Calculated properties

compound	system	theory	remark	long-range migration barrier from the deepest site (charge +1) [eV]
interstitial H in amorphous Sn-Zn oxide (Sn:Zn = 1:1)	mean over samples	HSE06 (relaxed in HSE06)	a learned potential made the glass; the activation energy is too high, to judge by measurements on In-Ga-Zn oxides	1.27
hydrogen interstitial defect in a-In-Si-O, In/Si = 5/1	155-atom supercell, sample 2	HSE06	a learned potential made the glass; the activation energy is too high, to judge by measurements on In-Ga-Zn oxides	1.31
H interstitial in amorphous In-Al-Zn-O (In:Al:Zn = 3:1:2)	154-atom supercell, sample 4	r2SCAN	a learned potential made the glass; the activation energy is too high, to judge by measurements on In-Ga-Zn oxides	1.47
hydrogen interstitial defect in a-In-Ge-O, In/Ge = 5/1	155-atom supercell, sample 4	DD-PBE0	a learned potential made the glass; the activation energy is too high, to judge by measurements on In-Ga-Zn oxides	1.18
H interstitial in amorphous In-Sn-Zn-O (In:Sn:Zn = 4:1:1)	150-atom supercell, sample 4	HSE06 (relaxed in HSE06)	a learned potential made the glass; the activation energy is too high, to judge by measurements on In-Ga-Zn oxides	1.25
H interstitial in amorphous In-Ga-Zn-O (In:Ga:Zn = 10:1:1)	177-atom supercell, sample 2	HSE06 (relaxed in HSE06)	a learned potential made the glass; the activation energy is too high, to judge by measurements	1.47